Simulation summary

r2SCAN+SOC run on Zr₆AlO (112̄0) surface (R3̄), 8.4 Å thick film finished: work function φ = 3.59 eV
r2SCAN+SOC run on Mg₅In₂Sn₂ (001) surface (C2/m), 12.4 Å thick film finished: work function φ = 3.71 eV
r2SCAN+SOC run on LaY5Al4 (P4/mmm), (110) surface, 10.0 Å film finished: work function φ = 3.26 eV
r2SCAN run on Pd₅Au₇ (100) surface (C2/m), 19.3 Å thick film finished: work function φ = 5.18 eV
LDA run on ZrAlMoN₃ (110) surface (I4mm), 8.6 Å thick film finished: work function φ = 3.43 eV
HISS run on LaAgCu, (110) thin film, ca. 8 Å thick, in the ordered crystal's own setting, outermost La sites occupied by Lu finished: work function φ = 2.93 eV
PBEsol run on FeCoNi₃ (001) surface (Cmcm), 13.9 Å thick film finished: work function φ = 4.83 eV
r2SCAN run on CoPt₂Pd₂ (110) surface (I4/mmm), 3.8 Å thick film finished: work function φ = 5.21 eV
r2SCAN run on Pt₂AuSn₆ (101̄0) surface (P3̄1m), 17.3 Å thick film finished: work function φ = 4.35 eV
HSE06 run on Y₇Pt₂Se₂ (010) surface (Imm2), 22.6 Å thick film finished: work function φ = 3.59 eV
LDA run on ScCrAs2 (R-3m), (11-20) surface, 7.5 Å film finished: work function φ = 4.48 eV
r2SCAN+SOC run on VHf2TaC4 (R-3m), (11-20) surface, 7.9 Å film finished: work function φ = 3.73 eV
r2SCAN run on Tl2CdGeS4 (I-42m), (001) surface, 16.2 Å film (remark: doubtful) finished: work function φ = 5.56 eV
r2SCAN run on RuNi₂Al₃ (101) surface (P4/mmm), 5.6 Å thick film finished: work function φ = 4.45 eV
MS-B86bl run on Au₃In₂Sn (010) surface (P2₁/m), 3.8 Å thick film finished: work function φ = 4.05 eV
LDA run on RuCu, (112̄0) thin film, with a thickness of about 8 Å finished: work function φ = 4.61 eV
HSEsol run on La₂Ni₂Ga (010) surface (C2/c), 8.2 Å thick film finished: work function φ = 3.03 eV
r2SCAN+rVV10 run on L12 TiCo₃ (311) surface (Pm3̄m), 4.3 Å thick film (remark: doubtful) finished: work function φ = 4.30 eV
PBEsol run on MgLa₂N₂ (100) surface (I4/mmm), 9.3 Å thick film finished: work function φ = 2.55 eV
HSE06 run on Hf₆In₅Sb (010) surface (Cmmm), 13.2 Å thick film finished: work function φ = 3.85 eV
r2SCAN+rVV10 run on Sc₂NiIn₂Sn₄ (100) surface (Cmmm), 8.5 Å thick film finished: work function φ = 4.31 eV
WC run on Hf₃Se₂, neutral selenium monovacancy (V_Se) in a sheet, calculated in a cell of 20 atoms (remark: doubtful) finished: work function φ = 3.76 eV
PBEsol run on MnS2, As substituting for S in a sheet, 1 in 24 finished: work function φ = 5.66 eV
r2SCAN+SOC run on MgTi₂Ir₂ (101) surface (P4/mbm), 10.9 Å thick film finished: work function φ = 3.80 eV